Computed values

Task: estimate the DFT (r2SCAN) result for Ca2Pt4AgSb3 (space group #115).
Answer: states at Fermi level with spin-orbit coupling 0.39 per eV per atom

Task: estimate the DFT (r2SCAN) result for YAuZn4 (space group #187).
Answer: states at Fermi level with spin-orbit coupling 0.33 per eV per atom